rSCAN gives BaSrTiNbO6 [Pmmm] (remark: doubtful: it includes the strain energy of another functional's geometry) an energy relative to the composition-weighted average of Sr₂TiNbO₆ and Ba₂TiNbO₆ in their P4/mmm forms of 2.291 meV per atom.